DFT results

At the rev-vdW-DF2 level, the band of the rock of CH3 bonded to Si (the lower in wavenumber of 2 such; one mode per cell) at the reacting site after the step O-H* + O-SiMe2(NMe2)* → (O)2SiMe2* + HNMe2 (earlier: SiMe2(NMe2)2 binds at O-H and loses NMe2 as HNMe2) on amorphous InGaZnO4 with 6.9 OH/nm² (1.2 nm² cell) (remark: such values missed their lab check in r2SCAN+rVV10; one small patch, and a learned potential made the glass; the product may have lower forms) shows a wave number (harmonic) of 733 cm⁻¹.

According to rev-vdW-DF2, the band of the O-H stretch of weakly hydrogen-bonded OH bonded to Si (the higher in wavenumber of 2 such; 2 modes per cell) at the reacting site after the step O-SiMe3* + AlCl3 → O-AlCl2* + SiMe3Cl (earlier: SiMe3(NMe2) binds at O-H and loses NMe2 as HNMe2) on low-cristobalite SiO2(101) (single-silanol coverage: 4.9 nm⁻²) (1.6 nm² cell) (remark: such values missed their lab check in r2SCAN+rVV10; the product may have lower forms) has an intensity-weighted ⟨ν̃_harm⟩ of 3602 cm⁻¹.

At the r2SCAN+rVV10 level, the band of the symmetric Si-C stretch of CH3 bonded to Si (the higher in wavenumber of 2 such; one mode per cell) at the reacting site after the step N-H* + SiMe3(NMe2) → N-SiMe3* + HNMe2 on NH2/H-terminated AlN(10-10) (one NH2 on each surface Al, one H on each surface N) (0.9 nm² cell) (remark: the product may have lower forms; less sure, as it couples to atoms that were held) shows a wave number (harmonic) of 638 cm⁻¹.

According to PBEsol at r2SCAN's lattice, Mg on Ga's site next to N on O's site in beta-Ga2O3 [C2/m] (charge +3, at a 6-fold site of Ga and a 3-fold site of O, C1 symmetry, local vibrational mode: the 2nd highest of 2, an asymmetric O-N-O stretch) (remark: its lab check passed, but had no case like this) has a wave number within the harmonic approximation of 981 cm⁻¹.